DFT results

cubic diamond (carbon), substitutional Au atom, neutral, 3 unpaired electrons by HSE06 (partly with r²SCAN force constants) + T-matrix and Boltzmann transport (remark: the same calculation in r2SCAN missed its lab check; leaves out scattering by the defect's spin or reorientation; from a small supercell, whose images affect the defect strongly) -> threshold defect concentration (lowering the lattice thermal conductivity at 300 K by 10%) 1.3e+18 cm⁻³, threshold defect concentration (lowering the lattice thermal conductivity at 300 K by 50%) 1.7e+19 cm⁻³
3C-silicon carbide, Au replacing Si, neutral, 3 unpaired electrons by PBEsol (partly with r²SCAN force constants) + T-matrix and Boltzmann transport (remark: the same calculation in r2SCAN missed its lab check; leaves out scattering by the defect's spin or reorientation; from a small supercell, whose images affect the defect strongly) -> threshold defect concentration (lowering the lattice thermal conductivity at 300 K by 10%) 2.5e+18 cm⁻³, threshold defect concentration (lowering the lattice thermal conductivity at 300 K by 50%) 4.1e+19 cm⁻³
zinc-blende InP in F-43m, Ag on In's site, charge -2, no free-carrier scattering by PBEsol (partly with r²SCAN force constants) + T-matrix and Boltzmann transport (remark: the same calculation in r2SCAN missed its lab check on dopants that give free carriers; the defect's scattering is probably a little low; the change in the bonds probably reaches beyond the atoms calculated) -> threshold defect concentration (lowering the lattice thermal conductivity at 300 K by 10%) 7.2e+18 cm⁻³, threshold defect concentration (lowering the lattice thermal conductivity at 300 K by 50%) 1.3e+20 cm⁻³
zinc blende gallium arsenide in F4̄3m, cubic, N replacing As, neutral by HSE06 (partly with r²SCAN force constants) + T-matrix and Boltzmann transport (remark: the same calculation in r2SCAN missed its lab check) -> threshold defect concentration (lowering the lattice thermal conductivity at 300 K by 10%) 2.4e+19 cm⁻³, threshold defect concentration (lowering the lattice thermal conductivity at 300 K by 50%) 4.5e+20 cm⁻³
wurtzite aluminum nitride, As replacing Al, charge -2, As relaxed off the site, no free-carrier scattering, averaged over directions by r²SCAN + T-matrix and Boltzmann transport (remark: this method missed its lab check on dopants that give free carriers; the defect's scattering is probably a little low) -> threshold defect concentration (lowering the lattice thermal conductivity at 300 K by 10%) 1.7e+18 cm⁻³, threshold defect concentration (lowering the lattice thermal conductivity at 300 K by 50%) 2.5e+19 cm⁻³